We ran MACE-MPA-0 (machine-learned potential) on Fe4Ga3Si in Im-3m (remark: without LO-TO splitting) and found that its ω_max(Γ) is 315 1/cm.